DFT-PBEsol predicts that anatase TiO2 with 2 Y for Ti and 1 Mo for Ti in 8 formula units (lowest arrangement found, stress-free, space group P1) (remark: not checked against measurements; the anatase cell is partly reconstructed) has a lowest zone-center optical phonon frequency of the 24-atom cell without LO-TO splitting of 46 cm^-1 and a frequency of the highest zone-center optical mode (24 atoms per cell, no LO/TO splitting) of 852 cm^-1. DFT-r2SCAN gives a freestanding (110) thin film (t = 1.78 nm) of Mo (Im-3m) (8 atomic planes, ordered array of 7.1 H adatoms per nm² on the upper surface) (remark: not checked against measurements) an adsorption energy per H atom relative to ½ H2 (negative = bound, no ZPE) of -0.81 eV. DFT-r2SCAN gives a Ga atom (bonded to 5 O; 3.92 Å from the defect) at interstitial H (charge -1; as a hydroxyl; nearest metals Ga at 2.4 Å, Ga at 2.5 Å, Ga at 2.5 Å, Ga at 2.6 Å and Ga at 2.9 Å) in amorphous form of Ga2O3 (remark: such values missed their lab check; a learned potential made the glass; metals trap two of the electrons, and in HSE06 such forms are almost never as stable as charge +1; the sign means little, as η is near 1) a C_Q (e²qQ/h) of ⁷¹Ga of 14.2 MHz and a η (EFG) of 0.99. DFT-r2SCAN predicts that Si migration by the interstitial mechanism in wurtzite AlN (P63mc) (path: the lowest for long-range travel within one plane, charge 0) (remark: a rival form or path lies close; not checked against measurements) has a ΔV_m (> 0 if the migration barrier rises under compression) of -1.7 Å3, a strain derivative of the migration barrier for biaxial strain in the (001) plane (tensile positive) of 100 meV/%, a lowest (signed) strain coefficient of the migration energy among orientations, under uniaxial tension along [100] of -51 meV/% and a max. dE_m/dε over orientations (uniaxial stress ∥ [100], tensile ε > 0) of 145 meV/%. DFT-PBEsol predicts that the polar Pca2₁ phase of ZrO2 with 6.25 cat.% Ce (biaxially strained (-2%) (111) film, single Zr30Ce2O64 SQS, coherent polarization reversal by exchange of the polar and nonpolar spacer layers) (remark: not checked against measurements) has an energy barrier for polarization reversal of 20.2 meV per formula unit, an energy of the switched state relative to the initial state, with the dopant sites unchanged of 0.0 meV per formula unit and a spontaneous polarization P_s (half the switched charge along c) of 54.0 μC/cm2. PBE0-D3(BJ) on r2SCAN+rVV10 geometries predicts that the reaction Hf-O + H2O → Hf-OH + H-O of one molecule with one Hf-O bond in amorphous HfO2 network (one representative bond, d(Hf–O) = 2.48 Å, forming ∠Hf–O–Hf = 96° and 138°, attacked Hf bound to 7 O, leaving O to 3 Hf) (remark: barely checked against measurements; a learned potential made the glass; other bonds change too; probably about 0.2 eV too low, to judge by coupled cluster on molecules; the search is unsure in glasses with a metal; includes a lasting rearrangement of the glass) has a TS energy (relative to the isolated molecule and bare glass) of 2.77 eV. r2SCAN-D4/SMD//B3LYP-D4 with 12 explicit outer waters gives the aqueous equilibrium [Ga(H2O)6]³⁺ + C6H5O3⁻ ⇌ [Ga(C6H5O3)(H2O)4]²⁺ + 2 H2O (ligand, in any protonation state: maltolate) (remark: the same calculation in ωB97M-V/SMD missed its lab check; the method's mean absolute error on like measurements is 1.9 log units) a log stability constant (log₁₀ K) at 25 °C of 13.7. DFT-HSE06 predicts that a Si DB backed by three O atoms near the Si0.75Ge0.25(001)/SiO2 interface, Si0.75Ge0.25 strained to Si (3.6 Å into the a-SiO2 from interface 2) (remark: one site in one model; one charge is only metastable; this method missed its lab check) has an E(0/-1) − E_V, with E_V of amorphous SiO2 of 5.77 eV and a (0/-1) charge transition level below the CBM of amorphous SiO2 of 1.70 eV. r2SCAN+rVV10 gives a free-standing (10-10) film of 6 cation layers cut from wurtzite (P63mc) GaN (2×1 cell, with 3 HF taken up on each face per 33 Å² cell) (remark: not checked against measurements) a projection of the mid-slab polar displacement onto its bulk direction, normalized by the bulk magnitude of 100 %, a magnitude of the lateral cation–anion polar displacement at the film's mid-thickness of 0.640 Å and a mid-film cation–anion polar displacement (out-of-plane magnitude) of 0.000 Å. HISS gives a vacant O site in monoclinic O2Zr (on O bonded to 3 Zr at 2.09 Å on average, magnetization 1 μB per cell at charge +1 and 0 μB per cell at charge 0, not the lowest-energy form at charge 0) (remark: such values missed their lab check) a relaxation energy in charge state +1, from the equilibrium geometry of charge state 0 of 1.01 eV, a Huang–Rhys S of the final charge state +1 after a vertical transition at the geometry of charge state 0 of 25, an energy of the effective phonon mode at charge +1, 1D configuration coordinate for the +1/0 transition of 34 meV, a relaxation energy in charge state 0, from the equilibrium geometry of charge state +1 of 0.93 eV, a Huang–Rhys S of the final charge state 0 after a vertical transition at the geometry of charge state +1 of 24 and an energy of the effective phonon mode at charge 0, 1D configuration coordinate for the +1/0 transition of 32 meV. r2SCAN+rVV10 predicts that a surface Co atom (bonded to 7 Si, and to Co of the adsorbate; 0.7 Å below the adsorbate-free surface's top heavy atom) beside reacted Co(CO)3(NO) (split into C2CoNO3 (on Co and Si) and CO (on Co)) on bare CoSi2(111), ending in a Si-Co-Si trilayer (coverage 0.91 per nm²) (remark: other products may be lower) has a shortest Co–Si bond length of 2.22 Å, a maximum Co–Si bond length of 2.32 Å and a d(Co_surf–Co_ads) of 2.61 Å. HSE06 ΔSCF on r2SCAN+rVV10 geometries gives a Zr atom (bonded to 4 Cl, and to 2 N of the surface) of intact adsorbed ZrCl4 on silicon (100) surface (2×1) whose dimers each carry one hydrogen atom and one NH2 group, with all the groups on the same side of the row (at a coverage of 0.85/nm²) (remark: not checked against measurements; less sure, as electrons probably drifted into a level that the hole pulls down; less sure for a transition metal in a compound) a ΔBE(Zr 3d5/2) vs. gas-phase ZrCl4 (reference Zr bonded to 4 Cl) of -3.06 eV. ωB97M-V//ωB97X-D3(BJ) gives the gas-phase dissociation Ru(CO)2(PH3)⁺ → Ru(CO)(PH3) + CO⁺ (remark: not checked against measurements; unsure, as CCSD(T) disagrees; a ground state's spin is unsure) an energy of dissociation at 0 K of 9.29 eV. DFT-r2SCAN predicts that the polar Pca2₁ phase of HfO2 with 6.25 cat.% In and compensating vacancies on 1.56% of O sites (one Hf30In2O63 quasi-random supercell as a single-domain (001) film, equibiaxial strain of 0%, Voigt axes set with 1 on the long axis and 3 on the polarization vector counted from the fluorite structure) (remark: not checked against measurements) has an effective piezoelectric coefficient d33,f of a clamped film along the film normal of -2.68 pm/V. rev-vdW-DF2 gives RuO2* on Ru(10-11) a ΔZPE_ads of 0.05 eV, a Bader charge on the adsorbate (net) of -1.23 e, an adsorbate-induced work function change, one adsorbate per 0.93 nm² of -0.08 eV and a largest harmonic frequency of the adsorbed species of 568 cm^-1. PW6B95-D3(BJ)//ωB97X-D3(BJ) gives the gas-phase ligand exchange Pt(MeCp)(CH3)3 + BCl3 → Pt(MeCp)(CH3)2Cl + BCl2CH3 (remark: not checked against measurements; part of the path wasn't followed, so the barrier may be higher) a ΔH‡ (298 K, singlet path, vs. separated reactants) of 62.6 kJ mol⁻¹. DFT-HSE06 predicts that a vacant O site in wurtzite BeO (global-minimum configuration found for each charge state) (remark: not checked against measurements) has a trace of the relaxation volume tensor for q = +1, E_F at the VBM of 1.7 Å3, a relaxation volume of the defect with charge +1, electron chemical potential at the CBM of 9.7 Å3, a formation energy shift per percent of tensile biaxial (001) strain, q = +1, at E_F = E_V of 13 meV/% and a ∂E_form/∂ε for [100] uniaxial loading with free lateral relaxation, tensile strain positive, charge +1, Fermi energy at the VBM of 5 meV/%. ωB97M-V/SMD//B3LYP-D4 predicts that the hydrolysis of the Ge–H bond in the germanium cluster model GeH(GeH3)(OH)–H in aqueous solution (direct mechanism in pure water, no adduct, 3 extra explicit H2O) (remark: this method missed its lab check; ωB97M-V's barriers for Ge and SiGe are far above those from measured etch rates) has a gas-phase electronic term ΔE‡_gas of the Gibbs energy of activation at 25 °C of 149.3 kJ mol⁻¹, a continuum solvation contribution to the Gibbs energy of activation at 25 °C of -21.6 kJ mol⁻¹, a contribution of the zero-point energy change to the free energy of activation at 25 °C of -8.1 kJ mol⁻¹, a thermal enthalpy correction to ΔG‡ (excluding ZPE) at 25 °C of -1.2 kJ mol⁻¹ and a −TΔ‡S (25 °C) of 44.9 kJ mol⁻¹. r2SCAN+rVV10 gives an F atom (in C2F3O2; bonded to C, and to Al of the surface) of reacted CF3COOH (split into C2F3O2 (on Al) and H (on O)) on bare α-Al2O3(0001) (coverage 0.73 per nm²) (remark: other products may be lower) a F–C bond length of 1.46 Å, a F(adsorbate)-Al(surface) bond distance of 2.00 Å and a height relative to the topmost heavy atom of the surface before adsorption of 2.2 Å. r2SCAN-D4//rev-vdW-DF2 gives Nb4Cl16F4 sublimation to NbCl4F vapor (per 1/4 mol of Nb4Cl16F4) (P-1 molecular crystal with 1 formula unit in the primitive unit cell) (remark: the same calculation in rev-vdW-DF2 missed its lab check on differences between like compounds) a static sublimation energy without vibrational contributions of 86.7 kJ mol⁻¹ and a molar enthalpy of sublimation at T = 298 K of 82.2 kJ mol⁻¹. DFT-r2SCAN gives interstitial hydrogen in low-density amorphous InGaZnO4 (5.53 g/cm³) (charge: -1, H–Zn bond: 1.64 Å, H–Ga bond: 2.05 Å, nearest O to H: 2.62 Å) (remark: a learned potential made the glass; this method's wavenumbers just missed their lab check) an ω_max of H (harmonic) of 1373 cm^-1 and a net atomic charge of H from Bader analysis of -0.44 e. r2SCAN+rVV10 gives a shorted MIM capacitor with a wurtzite AlN(0001) dielectric and Mo(111) electrodes (8 cation planes thick, bcc Mo strained to fit the film, abrupt single-domain model, at the interface that the polarization points toward) (remark: not checked against measurements; an electrode reconstructed; the film reconstructed here) an interplanar distance from the film's interfacial cation layer to the nearest electrode plane of 1.97 Å, an out-of-plane buckling of the electrode's atomic layer adjacent to the film of 0.26 Å, a net charge of the nearer electrode half by Bader partitioning, normalised to interface area of -2.92 e/nm², an average net charge on the film's outermost nitrogen atoms from Bader analysis of -2.38 e and a largest outward offset of the film's N from its terminal cation layer of -0.53 Å. r2SCAN+rVV10//rev-vdW-DF2 gives the MoSi2(10-11) surface reaction Mo(OH)Cl4* → MoOCl4* + H* (hexagonal crystal structure, Si-terminated slab) (remark: the same calculation in rev-vdW-DF2 missed its lab check; the surface itself rearranges) an intrinsic activation energy of the surface step, from the adsorbed reactant of 1.03 eV. scalar-relativistic PBE0 gives an isolated B⁰–V⁰ atom pair (lowest state found, classical two-body scattering using the repulsive portion of V(R), COM collision energy) (remark: not checked against measurements) a diffusion cross-section Q⁽¹⁾ at E = 100 eV of 1.80 Å², a diffusion cross-section Q⁽¹⁾ at E = 300 eV of 1.01 Å², a diffusion cross-section Q⁽¹⁾ at E = 1000 eV of 0.422 Å² and a diffusion cross-section Q⁽¹⁾ at E = 3000 eV of 0.166 Å².